## CuAu-type CuInS2
HSE06 results
bulk modulus: 69 GPa
experiment: CuInS2 (chalcopyrite, I-42d): bulk modulus = 71.1 GPa

## TiMo5AlAg (Pmm2)
PBEsol results
bulk modulus: 218 GPa

## NiAlAs (F-43m)
HISS results
bulk modulus: 140 GPa

## Cu4CoTa (F-43m, #216)
PBEsol results
bulk modulus: 209 GPa

## B2 ScRu (Pm-3m)
LDA results
bulk modulus: 169 GPa

## Ir2NbTiCa (I-4m2, #119)
PBEsol results
bulk modulus: 151 GPa

## YRbSeTe (R3m, #160)
PET-MAD-S 1.6 (machine-learned potential) results
bulk modulus: 24 GPa

## Ga3Al3Ni4Ta2 (I4/mmm, #139)
PBEsol results
bulk modulus: 175 GPa

## AlCo7 (Fm-3m, #225)
PET-OMat-S (machine-learned potential) results
bulk modulus: 150 GPa

## In3GaAsBi3 (R3m, #160)
LDA results
bulk modulus: 45 GPa

## SrLiAs (P-6m2, #187)
PBEsol results
bulk modulus: 41 GPa

## Hg2Cd3S4Te (R3m, #160)
PET-MAD-S 1.6 (machine-learned potential) results
bulk modulus: 53 GPa